Simulation summary

* Al on In's site with added F near the interface of amorphous HfO2 on amorphous In2O3, 0.3 Å into the amorphous In2O3 from interface 1: r²SCAN (remark: one site in one model; one charge is only metastable; the glass itself may hold the carrier; the passivant doesn't stay bonded at the defect; includes a wider rearrangement of the stack; involves a charge at which the stack's own anions bond to each other; its depth differs with its charge; the same calculation in HSE06 missed its lab check) E(+1/0) − EV, with EV of amorphous In₂O₃ -0.21 eV